| crystal | space group | case | functional | result |
|---|---|---|---|---|
| Ni3Fr2Te4 | Fmmm, #69 | (110) surface, 8.6 Å film | PET-MAD-S 1.6 (machine-learned potential) | γ_surf 0.54 J/m² |
| AgAl6 | I4/mmm | - | TASK | mean density of states in a window of roughly ±0.2 eV centred on EF 0.288 states/eV per atom |